First-principles data

1. low-density amorphous InGaZnO4 (5.53 g/cm³) with one O atom replaced by F: DD-PBE0 (remark: a learned potential made the glass; not checked against measurements; some of the neutral vacancies are shallow in r2SCAN, and may ionise in a larger cell) standard deviation over sites of the Fermi level, counted upwards from the conduction band minimum, at which the ion takes two electrons and parts into a neutral O vacancy and a distant ion (charge +1) 0.20 eV